Computed values

- MgAuSb (F-43m): DFT-r2SCAN net magnetization 0.00 μB per atom
- Y3Ni6Sn5 (Immm): DFT-r2SCAN mass density 7.90 g/cm³, ΔE vs. competing phases 17 meV/atom, atomization energy per atom 4.56 eV atom⁻¹, total density of states (TDOS) at EF 0.79 per eV per atom
- Al32Ge15CS16 (P-4): r2SCANh formation enthalpy -0.52 eV atom⁻¹
- CdZn3O4 (Pmn21): DFT-r2SCAN formation enthalpy -1.51 eV atom⁻¹
- orthorhombic molybdenum(VI) oxide, scheme: MBD-FI, parts: layers: HSE06 without dispersion (on r2SCAN+D4's structures) HSE06 exfoliation energy without dispersion correction -5.5 meV/Å^2
- Er3NiGaS7 (P63): DFT-HSE06 (remark: 4f levels left out) computed minimum vertical gap between the valence and conduction bands 2.88 eV
- PSe (Pbcn): DFT-HSE06 computed band gap 1.62 eV
- NbRhGe (Pnma), (210) surface: DFT-r2SCAN (remark: on (210), with the saddle 0.28 eV below the gas) kinetic barrier to dissociative adsorption of H2O gas with the r2SCAN meta-GGA 0.00 eV
- α-magnesium arsenide, no spin: DFT-r2SCAN formation enthalpy -0.79 eV atom⁻¹ [lab value: Mg3As2 (cubic, Ia-3): formation enthalpy -421 kJ/mol]
- Y3Zr2N4 (C2/m), (31-2) surface: DFT-r2SCAN vacuum work function 2.71 eV
- Ta3Al3C (Fd-3m): DFT-r2SCAN cell volume per atom 14.4 Å^3/atom
- Sc2Zr3N4 (P-3m1), dilute Ta solute: DFT-r2SCAN enthalpy of solution of Ta 0.37 eV, enthalpy of solution of Ta at saturation 0.37 eV, volume change per Ta solute atom -5.3 Å3
- PtS (P42/mmc), neutral Pt vacancy, Pt-rich: DFT-r2SCAN formation energy E_f 2.47 eV
- Si2Te (Pmmn): r2SCAN+rVV10 formation enthalpy 0.07 eV atom⁻¹
- (210) Cu3AsSe2S2 surface (C2): DFT-r2SCAN γ_surf 0.31 J/m²
- MnFe6Co5 (Cmmm), S at an interstitial site: DFT-r2SCAN E_bind (single S interstitial) -2.56 eV, V(host + one S atom) − V(host) 16.5 Å3, change in total magnetic moment of the cell on adding one S atom -1.39 μ_B